Task: estimate the DFT-r2SCAN result for the Ta_Zr–Ge_Zr pair in monoclinic zirconia (P2₁/c, No. 14) (charge -1) (remark: such values missed their lab check).
Answer: initial-state O 1s binding-energy shift from the perfect crystal (one atom 4.4 Å from the defect's centre) -0.35 eV and initial-state O 1s binding-energy shift from the perfect crystal (one atom 5.6 Å from the defect's centre) -0.26 eV

Task: estimate the DFT-r2SCAN result for the Ga_Al–Ga_Al pair in corundum (alumina) (charge 0) (remark: such values missed their lab check).
Answer: initial-state O 1s binding-energy shift from the perfect crystal (mean over 3 atoms 1.5 Å from the defect's centre) 0.03 eV and initial-state O 1s binding-energy shift from the perfect crystal (mean over 6 atoms 2.8 Å from the defect's centre) 0.18 eV

Task: estimate the DFT-r2SCAN result for the Oᵢ–Al_Y pair in cubic yttrium oxide (charge 0, on the Y site with 6 O at 2.25 to 2.33 Å) (remark: such values missed their lab check).
Answer: initial-state O 1s binding-energy shift from the perfect crystal (one atom 1.0 Å from the defect's centre) 2.47 eV, initial-state O 1s binding-energy shift from the perfect crystal (one atom 2.0 Å from the defect's centre) -0.01 eV, initial-state O 1s binding-energy shift from the perfect crystal (one atom 2.2 Å from the defect's centre, the lower in value of 2 sorts there) 0.14 eV, initial-state O 1s binding-energy shift from the perfect crystal (one atom 2.2 Å from the defect's centre, the higher in value of 2 sorts there) 2.23 eV, initial-state O 1s binding-energy shift from the perfect crystal (one atom 2.3 Å from the defect's centre) 0.06 eV and initial-state O 1s binding-energy shift from the perfect crystal (one atom 2.7 Å from the defect's centre, the lower in value of 2 sorts there) -0.58 eV

Task: estimate the DFT-r2SCAN result for the Y_Hf–Sr_Hf pair in HZO (Pc, No. 7) (polar orthorhombic phase, Hf and Zr in alternate (001) planes, charge -1) (remark: such values missed their lab check).
Answer: initial-state O 1s binding-energy shift from the perfect crystal (one atom 3.0 Å from the defect's centre, the lower in value of 2 sorts there) -0.62 eV, initial-state O 1s binding-energy shift from the perfect crystal (one atom 3.0 Å from the defect's centre, the higher in value of 2 sorts there) -0.44 eV, initial-state O 1s binding-energy shift from the perfect crystal (one atom 3.4 Å from the defect's centre) 0.12 eV, initial-state O 1s binding-energy shift from the perfect crystal (one atom 3.5 Å from the defect's centre) -0.53 eV, initial-state O 1s binding-energy shift from the perfect crystal (one atom 3.8 Å from the defect's centre) -0.23 eV and initial-state O 1s binding-energy shift from the perfect crystal (one atom 3.9 Å from the defect's centre) -0.19 eV

Q: What does DFT-r2SCAN give for the Sn_Hf–Nb_Hf pair in monoclinic hafnium oxide (charge +1) (remark: such values missed their lab check)?
A: The initial-state O 1s binding-energy shift from the perfect crystal (one atom 3.0 Å from the defect's centre) is 0.65 eV, the initial-state O 1s binding-energy shift from the perfect crystal (one atom 3.1 Å from the defect's centre, the lower in value of 2 sorts there) is 0.31 eV, the initial-state O 1s binding-energy shift from the perfect crystal (one atom 3.1 Å from the defect's centre, the higher in value of 2 sorts there) is 0.41 eV, the initial-state O 1s binding-energy shift from the perfect crystal (one atom 3.3 Å from the defect's centre) is 0.22 eV, the initial-state O 1s binding-energy shift from the perfect crystal (one atom 3.7 Å from the defect's centre) is 0.53 eV and the initial-state O 1s binding-energy shift from the perfect crystal (one atom 3.8 Å from the defect's centre) is 0.28 eV.

Q: What does DFT-r2SCAN give for Li on Ga's site next to Ti on Ga's site in β-Ga2O3 (C2/m) (charge -1, on the Ga site with 6 O at 1.94 to 2.07 Å) (remark: such values missed their lab check)?
A: The initial-state O 1s binding-energy shift from the perfect crystal (one atom 3.3 Å from the defect's centre, the lower in value of 2 sorts there) is -1.37 eV, the initial-state O 1s binding-energy shift from the perfect crystal (one atom 3.3 Å from the defect's centre, the higher in value of 2 sorts there) is -0.03 eV, the initial-state O 1s binding-energy shift from the perfect crystal (one atom 3.4 Å from the defect's centre) is -1.08 eV and the initial-state O 1s binding-energy shift from the perfect crystal (one atom 3.5 Å from the defect's centre) is -0.35 eV.